## Zr$_2$TcIn (P4/mmm)
r²SCAN results
shear modulus: 61 GPa
Young's modulus E: 158 GPa